Simulation summary

Task: estimate the CCSD(T)//PBE0-D3(BJ) result for the gas-phase reaction SiHMe(OEt)2 → SiMe(OEt) + EtOH (remark: not checked against measurements).
Answer: ΔH_298K for the reaction 289.2 kJ mol⁻¹

Task: estimate the r²SCAN-D4//PBE0-D3(BJ) result for the gas-phase reaction AlH2(NMe2) → AlH + HNMe2 (remark: not checked against measurements).
Answer: ΔH_298K for the reaction 235.8 kJ mol⁻¹